Compound, Case, Theory, Remark, Optical transition level for charge -1 → 0 above EV of 4H-SiC [eV], "Reorganization energy in the final charge state, q = -1 → 0 [eV]", ΔQ between the relaxed geometries of charge states 0 and -1 [amu^½ Å]
silicon on the carbon site near the interface of SiO2 with the polar faces of 4H-SiC (model 3), "3.0 Å into 4H-SiC from interface 2 (C face, (000-1), 4H-SiC/SiO2), site bonded to 4 Si", HSE06 hybrid DFT, one site in one model; one charge is only metastable; this method missed its lab check; includes rebonding, 1.24, 2.03, 12.5